First-principles data

HfZr₂Ru₃Co₃Al₃ (No. 44) was studied in HISS, where its formation energy referenced to the F-43m phases of HfRuCoAl and ZrRuCoAl equals 0.196 meV per atom.